{"compound": "RbAmI6", "space_group": "P-1", "method": "r2SCAN+rVV10 shifted to the HSE06 gap", "long-wavelength refractive index": 2.76, "electronic part of the relative permittivity (ε_el)": 7.63, "589 nm refractive index": 2.83, "long-wavelength birefringence": 1.737, "Δn at 589 nm": 2.189, "lowest photon energy with direct absorption coefficient α_dir ≥ 1 μm⁻¹ [eV]": 1.17}
{"compound": "Na2UF6", "space_group": "P-3", "method": "r2SCAN+U shifted to the HSE06 gap", "long-wavelength refractive index": 1.53, "electronic part of the relative permittivity (ε_el)": 2.34, "589 nm refractive index": 1.54, "long-wavelength birefringence": 0.019, "Δn at 589 nm": 0.021, "ν_d": 68}
{"compound": "PbAs2O6", "space_group": "P-31m", "experiment": "refractive index = 2.2 (average index)", "method": "r2SCAN shifted to the HSE06 gap", "long-wavelength refractive index": 2.00, "electronic part of the relative permittivity (ε_el)": 3.99, "589 nm refractive index": 2.04, "long-wavelength birefringence": 0.025, "Δn at 589 nm": 0.031, "ν_d": 31}
{"compound": "AgCrTiS4", "space_group": "P2", "method": "r2SCAN shifted to the HSE06 gap", "long-wavelength refractive index": 3.33, "electronic part of the relative permittivity (ε_el)": 11.1, "589 nm refractive index": 3.93, "long-wavelength birefringence": 0.376, "Δn at 589 nm": 0.881, "lowest photon energy with direct absorption coefficient α_dir ≥ 1 μm⁻¹ [eV]": 1.36}
{"compound": "BiSeI (bismuth selenide iodide)", "space_group": "P21/m", "method": "r2SCAN+rVV10 shifted to the HSE06 gap", "long-wavelength refractive index": 3.00, "electronic part of the relative permittivity (ε_el)": 8.99, "589 nm refractive index": 3.53, "long-wavelength birefringence": 0.223, "Δn at 589 nm": 0.363, "lowest photon energy with direct absorption coefficient α_dir ≥ 1 μm⁻¹ [eV]": 2.26}
{"compound": "BaCaLaSbO6", "space_group": "P-1", "method": "r2SCAN shifted to the HSE06 gap", "long-wavelength refractive index": 1.92, "electronic part of the relative permittivity (ε_el)": 3.67, "589 nm refractive index": 1.95, "long-wavelength birefringence": 0.030, "Δn at 589 nm": 0.032, "ν_d": 43}
{"compound": "ZnP4 (zinc tetraphosphide)", "space_group": "P21/c", "method": "r2SCAN shifted to the HSE06 gap", "long-wavelength refractive index": 3.48, "electronic part of the relative permittivity (ε_el)": 12.1, "589 nm refractive index": 3.99, "long-wavelength birefringence": 0.218, "Δn at 589 nm": 0.343, "lowest photon energy with direct absorption coefficient α_dir ≥ 1 μm⁻¹ [eV]": 1.19}
{"compound": "K2ThRe2N6", "space_group": "C2/m", "method": "r2SCAN shifted to the HSE06 gap", "long-wavelength refractive index": 2.34, "electronic part of the relative permittivity (ε_el)": 5.49, "589 nm refractive index": 2.50, "long-wavelength birefringence": 0.385, "Δn at 589 nm": 0.474, "lowest photon energy with direct absorption coefficient α_dir ≥ 1 μm⁻¹ [eV]": 2.84}
{"compound": "Tl2CuAuCl6", "space_group": "I4/mmm", "method": "r2SCAN+rVV10 shifted to the HSE06 gap", "long-wavelength refractive index": 4.13, "electronic part of the relative permittivity (ε_el)": 17.0, "long-wavelength birefringence": 2.531, "Δn at 589 nm": 1.765, "lowest photon energy with direct absorption coefficient α_dir ≥ 1 μm⁻¹ [eV]": 0.60, "calculated absorption threshold measured from the band-gap energy [eV]": 0.12}
{"compound": "TlTbCdCl6", "space_group": "P-31c", "method": "r2SCAN+rVV10 shifted to the HSE06 gap", "long-wavelength refractive index": 1.81, "electronic part of the relative permittivity (ε_el)": 3.26, "589 nm refractive index": 1.84, "long-wavelength birefringence": 0.008, "Δn at 589 nm": 0.009, "ν_d": 30}
{"compound": "CsTlTiF6", "space_group": "P312", "method": "r2SCAN shifted to the HSE06 gap", "long-wavelength refractive index": 1.55, "electronic part of the relative permittivity (ε_el)": 2.41, "589 nm refractive index": 1.58, "long-wavelength birefringence": 0.034, "Δn at 589 nm": 0.038, "ν_d": 36}
{"compound": "strontium hexaaluminate (SrAl12O19)", "experiment": "refractive index = 1.702 (at 589 nm, middle principal value)", "method": "r2SCAN shifted to the HSE06 gap", "long-wavelength refractive index": 1.71, "electronic part of the relative permittivity (ε_el)": 2.94, "589 nm refractive index": 1.73, "long-wavelength birefringence": 0.007, "Δn at 589 nm": 0.007, "ν_d": 81}